1. W0.75Mo0.25Te2/SnSe2 van der Waals heterostructure: r2SCAN+rVV10 with HSE06 band edges (remark: unreliable, as it has next to no gap; this method failed a lab check: barrier for holes) hole barrier from the lower sheet into the upper -1.31 eV
2. face-centered cubic Au (110) on top of monoclinic HgCdO2 (11-1): r2SCAN+rVV10 shortest distance across 2.29 Å, interface dipole 0.529 eV
3. cubic ZnS (111)A on top of trigonal La2O3 (0001): r2SCAN+rVV10 work of separation 1.25 J/m², shortest distance across 2.03 Å, interface dipole 1.07 eV
4. TiS2/ML BiOBr junction: r2SCAN+rVV10 unrelaxed work of separation 0.220 J/m², spacing 3.32 Å, work function of the contact 5.97 eV, change of vacuum level on adding the sheet -0.116 eV